First-principles data

## Mn2P2S3Te3, sheet, biaxial in-plane strain ε = +1%
PW91 results
magnetization M: 0.89 μB/atom